Crystal  Symmetry  Case  Method  Remark  ω_max(Γ) [cm-1]
Cd2Si2PSbAs2  C2  +2% uniaxial strain along [010], other dimensions held  PET-MAD-S 1.6 (machine-learned potential)  without LO-TO splitting  429
PdSrF6  R-3  -  N12  without LO-TO splitting  579
CaAu2GeS4  I222  -  r2SCAN meta-GGA  without LO-TO splitting  379
Ga3AlZn4O10  Fmm2  -  MACE-MPA-0 (machine-learned potential)  without LO-TO splitting  745
SnCd6O8  Fm-3m  -  r2SCAN meta-GGA  without LO-TO splitting  550
LuTaN2O  Pmc21  on the lattice of LaTaN2O  r2SCAN meta-GGA  without LO-TO splitting  920
Al5N2AsSb2  Cm  -  PET-MAD-S 1.6 (machine-learned potential)  without LO-TO splitting  655
Hf2Ru  P-3m1  -  SevenNet-l3i5 (machine-learned potential)  without LO-TO splitting  146
BiYO2I2  P4mm  +2% biaxial strain in the (001) plane  HSE06+D3(BJ)  without LO-TO splitting  471
Sr2As2O2S3  C2/m  -  r2SCAN meta-GGA  without LO-TO splitting  729
Al4InAsSb4  R3m  -  r2SCAN meta-GGA  without LO-TO splitting  359
CdAuCs2I  P4/nmm  -  HSE06 hybrid DFT  without LO-TO splitting  120
NiRuHfSi2  I-4m2  -  HISS  without LO-TO splitting  554
SrP  Immm  on the lattice of SrAs  PET-OMat-S (machine-learned potential)  without LO-TO splitting  378
SnSSe  P21/m  -  r2SCAN+rVV10  without LO-TO splitting  313
RhNaF6  R-3  -  DFT (PBEsol)  without LO-TO splitting  640